Computed values

Mn at the fcc Cu Σ9 (221)[1-10] symmetric tilt GB, 1 solute atom per 0.77 nm² by DFT (PBEsol) (remark: the same calculation in r2SCAN missed its lab check) => lowest segregation energy, referenced to a substitutional site in bulk Cu (negative values favour segregation) -0.04 eV